Simulation summary

r2SCAN gives an O atom (bonded to 2 In, 1 Ga and 1 Zn; 3.26 Å from the defect) at an O vacancy holding one H (charge -1; as H on metal; the missing O was bonded to 1 Ga and 2 Zn; nearest metals Ga at 1.8 Å, Zn at 2.0 Å, Zn at 2.7 Å, Ga at 3.0 Å and Ga at 3.3 Å) in amorphous InGaZnO4 quenched at 3 K/ps (remark: not checked against measurements; a learned potential made the glass; metals trap two of the electrons, and in HSE06 such forms are almost never as stable as charge +1; includes a lasting rearrangement of the glass; without the cell's charged background, about 0.2 eV higher per unit of positive charge; with the core hole its sign may differ) an O 1s binding energy shift in the initial-state approximation, relative to the O mean in the pristine film of 0.31 eV and an O 1s binding energy shift in the initial-state approximation, relative to the same atom without the defect of -0.16 eV.